First-principles data

Compound & Symmetry & Case & Method & Calculated width of the largest electronic gap close to E$_F$ [eV] & Calculated gap between the highest occupied and lowest unoccupied levels [eV] & experiment \\
\hline
KNaS & Pnma, No. 62 & - & HSE06 & 3.576 & 3.576 & - \\
In$_4$P$_3$Sb & Pmm2, No. 25 & As$_{\mathrm{P}}$ (site 1 of 2), 1 out of 12 & HSE06 & 0.535 & 0.535 & - \\
rubidium chloride & R3m, No. 160 & - & M05 & 6.741 & 6.741 & RbCl (rocksalt, Fm-3m): band gap 8.2 eV (80 K, direct, Γ15(3/2)-Γ1 interband threshold, optical absorption) \\
monoclinic lutetium sesquioxide & C2/m, No. 12 & neutral Li$_{\mathrm{i}}$, cell size N$_{atoms}$ = 30 & HSE06 & 5.264 & 0.000 & undoped Lu2O3 (cubic, Ia-3): band gap 5.8 eV \\